Calculated properties

BEEF-vdW gives Pt3TiTeSe7 (space group Cm) ((001) biaxial strain, ε = +0.8%) (remark: doubtful: it relaxed to a cell whose proportions differ from the given one's by over 8%) a N(E) within ~0.4 eV of EF of 0.172 states/eV per atom, a strain energy of 0.404 meV atom⁻¹ and a mean in-plane stress (negative in compression) of 0.383 GPa.